crystal, case, method, remark, result
"fluorinated monoclinic HfO2(-111), with 18.3 F per nm², then modified (O replaced by 2 F: 2.3 per nm²)", "recoil ejection of HfF2 from the surface, kick along the outward normal to the group HfF2 as a whole, which has 5 Hf-F bonds to the surface and whose Hf lies 1.52 Å below the highest atom, 1.31 nm² cell at 0 K, one trajectory after a recoil of 10.04 eV", r²SCAN molecular dynamics, "may be off, as the trajectory didn't conserve energy well", gain in potential energy (at 20.04 fs) 1.35 eV; gain in potential energy (at 38.04 fs) 2.90 eV; gain in potential energy (at 59.04 fs) 4.01 eV; gain in potential energy (at 89.04 fs) 4.90 eV; gain in potential energy (at 130.93 fs) 4.63 eV; gain in potential energy (at 177.77 fs) 5.26 eV
"low-cristobalite SiO₂(101) with 4.9 single silanol groups per nm², then 0.6 HF per nm² added", "recoil ejection of SiF from the surface, kick along the outward normal to the group SiF as a whole, which has 3 Si-O bonds to the surface and whose Si lies 3.13 Å below the highest atom, 1.63 nm² cell at 0 K, one trajectory after a recoil of 27.94 eV", r²SCAN molecular dynamics, -, gain in potential energy (at 5.08 fs) 2.95 eV; gain in potential energy (at 10.34 fs) 7.88 eV; gain in potential energy (at 16.95 fs) 11.91 eV; gain in potential energy (at 24.15 fs) 13.97 eV; gain in potential energy (at 32.2 fs) 15.61 eV; gain in potential energy (at 41.64 fs) 17.20 eV
Cl-terminated Si(100)-(2×1) (one Cl per dimer atom), "one impact of a neutral 25 eV Kr atom, incident along the normal, aimed at a point 0.1 Å from the highest Si atom, on a line that passes 0.75 Å from Cl 1.9 Å above the top and 0.10 Å from Si at the top, slab at 0 K, depths below the host's highest atom, negative above it", r²SCAN molecular dynamics, "one trajectory, not a mean", gain in potential energy (at 491.4 fs) 13.07 eV; gain in potential energy (at 617.4 fs) 10.20 eV
"initially bare Mo(100), then modified (added N: 5.1 per nm²)", "recoil ejection of Mo from the surface, kick along the outward normal to the Mo atom, which has 9 Mo-Mo and 2 Mo-N bonds to the surface and lies 0.44 Å below the highest atom, 0.79 nm² cell at 0 K, one trajectory after a recoil of 7.589 eV", r²SCAN molecular dynamics, -, gain in potential energy (at 14.81 fs) 1.33 eV; gain in potential energy (at 28.15 fs) 2.61 eV; gain in potential energy (at 47.8 fs) 4.18 eV; gain in potential energy (at 70.25 fs) 5.42 eV; gain in potential energy (at 98.32 fs) 6.14 eV; gain in potential energy (at 137.62 fs) 6.57 eV
"(111) surface of copper, initially bare, with 4.6 hydrogen atoms added per square nanometer", "recoil ejection of CuH from the surface, kick along the outward normal to the group CuH as a whole with ligands that it shared with its neighbours, which has 9 Cu-Cu, 1 Cu-H and 2 H-Cu bonds to the surface and whose Cu lies 0.91 Å below the highest atom, 0.66 nm² cell at 0 K, one trajectory after a recoil of 5.276 eV", r²SCAN molecular dynamics, -, gain in potential energy (at 136.3 fs) 4.49 eV
pristine TiN(100), "one impact of a neutral 15 eV Ar atom, incident along the normal, on a line that passes 1.08 Å from N at the top and 1.12 Å from Ti 0.2 Å below the top, slab at 0 K, depths below the host's highest atom, negative above it", r²SCAN molecular dynamics, "one trajectory, not a mean", gain in potential energy (at 61.5 fs) 9.94 eV; gain in potential energy (at 81.2 fs) 8.22 eV; gain in potential energy (at 98 fs) 5.61 eV; gain in potential energy (at 112 fs) 4.72 eV; gain in potential energy (at 126.1 fs) 4.66 eV; gain in potential energy (at 140.1 fs) 4.61 eV
"(100) surface of aluminum, initially bare, with 6.3 oxygen atoms added per square nanometer", "recoil ejection of O from the surface, kick along the outward normal to the O atom, which has 3 O-Al bonds to the surface and is outermost, 1.27 nm² cell at 0 K, one trajectory after a recoil of 11.14 eV", r²SCAN molecular dynamics, -, gain in potential energy (at 4.72 fs) 1.15 eV; gain in potential energy (at 9.95 fs) 3.72 eV; gain in potential energy (at 15.13 fs) 5.77 eV; gain in potential energy (at 22.81 fs) 7.22 eV; gain in potential energy (at 32.21 fs) 8.11 eV; gain in potential energy (at 41.24 fs) 8.59 eV
a-Si₃N₄ with F and NH (rearranged structure), "one impact of a neutral 25 eV Br atom, incident along the normal, aimed at a point 0.1 Å from the highest Si atom, on a line that passes 0.69 Å from F 0.6 Å above the top and 0.10 Å from Si 0.8 Å below the top, slab at 0 K, depths below the host's highest atom, negative above it", r²SCAN molecular dynamics, "one trajectory, not a mean; a learned potential made the glass", gain in potential energy (at 1.2 fs) -0.07 eV; gain in potential energy (at 9.3 fs) -0.07 eV; gain in potential energy (at 17.4 fs) 0.41 eV; gain in potential energy (at 25.5 fs) 3.60 eV; gain in potential energy (at 29.2 fs) 4.96 eV; gain in potential energy (at 35.3 fs) 3.85 eV